Calculated properties

Cmcm LaRh(010) covered by Fd3̄m TiW(100) [bcc (100)] / r2SCAN+rVV10 / work of separation: 2.33 J m⁻² / minimum distance across the interface d_min: 2.56 Å / CPD: 0.960 eV
P6₃/mmc Ru(0001) covered by P6₃/mmc Be(0001) / r2SCAN+rVV10 / work of separation: 4.88 J m⁻² / minimum distance across the interface d_min: 2.17 Å / CPD: 0.302 eV
P4̄m2 InGaAs₂(001) [zincblende (100)] covered by Fm3̄m MgO(100) / r2SCAN+rVV10 / work of separation: 0.673 J m⁻² / minimum distance across the interface d_min: 2.02 Å / interfacial dipole energy: -1.85 eV
I4₁/a CaMoO₄(001) covered by R3̄m Sb(0001) / r2SCAN+rVV10 (remark: this method failed a lab check: work of separation) / work of separation: 0.291 J m⁻²